{"compound": "SrBi2O6", "space_group": "P-31m", "method": "DFT (PBEsol)", "density [g/cm³]": 6.96, "energy above competing phases [meV/atom]": 25}
{"compound": "As1 Cu1 In2 S2", "space_group": "I-4m2, #119", "system": "Co at an interstitial site", "method": "the study of a defect (r2SCAN, against HSE06's band edges)", "defect's formation energy in mid-gap, under the growth that favours it [eV]": 1.43, "interstitial's formation energy in mid-gap, from its element [eV]": 1.43}
{"compound": "Al4 Ni1 Sr1 (0 4 1)", "space_group": "Cmcm, #63", "system": "no spin", "method": "r2SCAN meta-GGA", "work function [eV]": 3.78}
{"compound": "orthorhombic YFeO3", "space_group": "Pnma", "system": "(121) surface", "method": "r2SCAN+U", "adsorption energy of H on an anion [eV]": -1.28}
{"compound": "NaLaPb2", "space_group": "P4/mmm", "system": "(111) surface", "method": "r2SCAN meta-GGA", "surface energy [J/m²]": 0.59}
{"compound": "C2 N3 Ti8", "space_group": "C2/m, #12", "system": "isolated Pt solute atom", "method": "r2SCAN meta-GGA", "heat of solution of Pt on Ti's site [eV]": 0.97, "heat of solution of Pt on Ti's site at saturation [eV]": 3.04, "change of volume by one atom of Pt on Ti's site [Å³]": 1.0}
{"compound": "Cs2NaSbCl6 double perovskite", "method": "r2SCAN+rVV10", "depth of the self-trapped hole's level [eV]": 1.82, "hole self-trapping energy [eV]": 0.791}
{"compound": "Al2 Ba3 N4", "space_group": "Pnna, #52", "method": "r2SCAN meta-GGA", "computed band gap [eV]": 2.03}